Simulation summary

When a Ga atom (bonded to 4 O at 1.82 to 1.90 Å) (the lower in coupling of 2 such) in underdense amorphous InGaZnO₄ of density 5.53 g/cm³ (quenched sample no. 7, free of defects) is calculated with r²SCAN with semicore states (remark: such values missed their lab check; a learned potential made the glass), the nuclear quadrupole coupling constant C_Q of ⁷¹Ga is -20.3 MHz.

When a Ga atom (neighbours O at 1.79, 1.85, 1.94 and 2.07 Å; nearest metal Ga at 3.01 Å; 2.43 Å from the defect) at an O vacancy (charge +2; the missing O was bonded to 3 Ga; nearest metals Ga at 2.4 Å, Ga at 2.5 Å, Ga at 2.6 Å, Ga at 3.5 Å and Ga at 3.5 Å) in amorphous Ga2O3 is calculated with LAK on r²SCAN geometries (remark: such values missed their lab check; a learned potential made the glass; includes a lasting rearrangement of the glass), the nuclear quadrupole coupling constant C_Q of ⁷¹Ga is 53.4 MHz and the ηQ is 0.61.